Simulation summary

Compound  System  Functional  Remark  Result
α-cristobalite SiO2(101) slab bearing 4.9 single silanols (≡Si-OH) per square nanometer of surface  band of the Si-O stretch of OH bonded to Si (mixed with the motion of the slab's own bonds; 2 modes per cell) at the reacting site after the step O-MoCl4* + SiH4 → O-MoHCl3* + SiH3Cl (earlier: MoCl5 binds at O-H and loses Cl as HCl), 1.6 nm² surface cell  r2SCAN+rVV10  such values missed their lab check in r2SCAN+rVV10; noisy force constants; the product may have lower forms  harmonic wavenumber of the lowest mode in the band 951 cm⁻¹; harmonic wavenumber of the highest mode in the band 965 cm⁻¹
amorphous Si3N4 with surface NH2 (4.3 nm⁻²) and NH (4.3 nm⁻²)  band of the Si-N stretch of NH2 bonded to Si (mixed with the motion of the slab's own bonds; the higher in wavenumber of 2 such; 2 modes per cell) at the reacting site after the step N-H* + SiMe3(NMe2) → N-SiMe3* + HNMe2, 1.2 nm² surface cell  r2SCAN+rVV10  such values missed their lab check in r2SCAN+rVV10; one small patch, and a learned potential made the glass; the product may have lower forms  harmonic wavenumber of the lowest mode in the band 850 cm⁻¹; harmonic wavenumber of the highest mode in the band 862 cm⁻¹
clean p(2×2)-reconstructed Si(100) surface with asymmetric dimers  band of the antisymmetric C-H stretch of CH3 bonded to N (the higher in wavenumber of 2 such; 9 modes per cell) at the reacting site after the step HfCp(NMe2)3 → Hf(C5H5)(NMe2)2* + NMe2*, 1.2 nm² surface cell  r2SCAN+rVV10  the product may have lower forms  harmonic wavenumber of the lowest mode in the band 3011 cm⁻¹; harmonic wavenumber of the highest mode in the band 3110 cm⁻¹; ν̃_harm (E ⊥ surface) 3041 cm⁻¹; infrared absorption wavenumber (harmonic approx., in-plane field) 3054 cm⁻¹
clean (0001) surface of ruthenium  band of the skeletal bend at CH bonded to two C and Co (mixed with the antisymmetric Co-C stretch of CH bonded to two C and Co; 2 modes per cell) at the reacting site after the step CoCp(CO)2 → Co(C5H5)(CO)* + CO*, 1.0 nm² surface cell  r2SCAN+rVV10  such values missed their lab check in r2SCAN+rVV10; the product may have lower forms  harmonic wavenumber of the lowest mode in the band 590 cm⁻¹; harmonic wavenumber of the highest mode in the band 595 cm⁻¹